Within HSE06, CuSr2Si2O7 (P-421m, No. 113) is found to have a computed band gap of 3.70 eV.
B incorporated on the Ge sublattice (site 3 of 4) in a sheet of Ge4SSe3 (on 1 of 16 sublattice sites) was studied in HISS (remark: doubtful), where its computed widest gap near the Fermi level equals 0.562 eV and its net spin moment of the cell equals 1 μB.
W incorporated on the Bi sublattice in BiY2O2 (I4/mmm, No. 139) (on 1 of 5 sublattice sites) was studied in PBEsol, where its mean distance from the doped site to its 20 nearest neighbours equals 3.648 Å and its change in volume per atom equals 2.130 %.
The (110) surface of lead hafnate (PbHfO3) (C2/m, No. 12) (11.2 Å thin film) was studied in r²SCAN+rVV10, where its ionization energy equals 5.26 eV.
TiSi2C3 (Imm2, No. 44) was studied in HSE06 (remark: doubtful), where its hole mass (harmonic mean over directions) equals 0.872 m_e.
Within r2SCAN, Sc incorporated on the Lu sublattice in lutetium orthovanadate (LuVO4) (C2/c, No. 15) (on 1 of 4 sublattice sites) is found to have a lattice constant a of 7.008 Å, a lattice constant b of 10.92 Å, a lattice constant c of 4.954 Å, a mean distance from the doped site to its 8 nearest neighbours of 2.263 Å and a change in volume per atom of -1.960 %.
Within HISS, the (11-20) surface of Zr3N2 (R3m, No. 160) (6.4 Å thin film) is found to have a computed band gap of 0.00 eV.
Zn substituting for As in Sc2CoAs (Amm2) (1 in 6) was studied in PBEsol, where its density of states within about 0.4 eV of the Fermi level equals 0.697 states/eV per atom.
Within r2SCAN, Nb2FeB2 (P4/mbm) is found to have a density of states within about 0.4 eV of the Fermi level of 0.354 states/eV per atom, a spin polarisation near the Fermi level of 6.82 % and a largest spin moment on one atom of 2.334 μB.
Within WC, Pb4SSe3 (P21/m) (remark: doubtful: it includes the strain energy of another functional's geometry) is found to have a formation energy of -0.53 eV per atom.
Within PBEsol, Al incorporated on the Sn sublattice in fluorite-type Sn2Pt (Fm-3m, No. 225) (on 1 of 16 sublattice sites) is found to have a substitution energy of -0.52 eV.
Within PBEsol, a neutral Al vacancy defect in AlSr3O4H (I4/mcm, No. 140) (36 atoms per supercell) is found to have a net spin moment of the cell of 2.905 μB and a largest spin moment on one atom of 0.643 μB.
Within r²SCAN+rVV10, Co incorporated on the Fe sublattice in FeMnSi2 (P4/mmm, No. 123) (on 1 of 8 sublattice sites) is found to have a density of states within about 0.4 eV of the Fermi level of 0.664 states/eV per atom.
Within HISS, a neutral W vacancy defect (next to 4 Ti and 4 W) in W2TaTi (F-43m, No. 216) (32 atoms per supercell) is found to have a density of states within about 0.4 eV of the Fermi level of 0.850 states/eV per atom.
Within PET-OMat-S (machine-learned potential), the (110) surface of PdPt4Fe5 (P2/m, No. 10) (4.6 Å thin film) is found to have a surface energy of 1.91 J/m².
Within HSE06, a neutral La vacancy defect in Ni3La2MgSb4 (P-4m2, No. 115) (vs. pure elements, 30 atoms/cell) (remark: doubtful: it includes the strain energy of another functional's geometry) is found to have a formation energy of 3.82 eV.